First-principles data

r2SCAN meta-GGA gives Y3Mg3AgGa2 [No. 189] a K0 of 65 GPa.
r2SCAN meta-GGA gives Mg6AlSn [No. 123] a K0 of 48 GPa.